Computed values

crystal & system & functional & remark & Si-H bond length in the transition state (breaking bond) [Å] & magnitude of the imaginary vibrational wavenumber at the saddle point, slab kept rigid [cm^-1] & transition-state net Bader charge of the adsorbate [e] & zero-point energy correction to the forward activation energy [eV] \\
\hline
SiH$_{2}$OC(CH$_{3}$)(CHC(CH$_{3}$)(O))* → SiHOC(CH$_{3}$)(CHC(CH$_{3}$)(O))* + H* on Rh(100) & - & rev-vdW-DF2 & - & 1.90 & 165 & 0.11 & -0.10 \\
the reaction SiH4* → SiH3* + H* on Si-terminated tetragonal WSi2(112) precovered with 6.4 Br per nm² & 1.24 nm² cell & rev-vdW-DF2 & the layer has a lower arrangement that the search missed; the surface itself rearranges & 1.57 & 34 & 0.01 & -0.01 \\